{"formula": "monoclinic HfO2", "sg": "P2_1/c", "case": "boron interstitial (B_{i}), spin-polarized, total moment 1 μB at charge state +2 and 0 μB at charge state +1, not the lowest-energy structure but a metastable one at charge state +2", "xc": "DD-r²SCAN", "remark": "one charge is never the lowest (negative U); such barriers missed their lab check, and real ones can be far lower", "electron capture barrier E_b (classical, CCD, initial charge state q = +2) [eV]": 0.55, "E_b (Marcus), electron capture, q = +2 [eV]": 0.41}